Calculated properties

monoclinic HfO2 (space group P21/c), La on Hf's site next to a vacancy of O, on the O site with 3 Hf neighbours at a mean 2.08 Å, net spin 1 μB at charge 0 and 0 μB at charge -1 by DFT-r2SCAN => mass-weighted displacement ΔQ between the charge states (0/-1) 2.72 amu^½ Å, largest displacement of an atom between the charge states (0/-1) 0.15 Å